- YSbO4 (P21/c): r2SCAN meta-GGA E_f -2.62 eV per atom
- Cd4Ge2O7(O3) (Imm2), (101) surface: r2SCAN meta-GGA E_surf 0.56 J/m2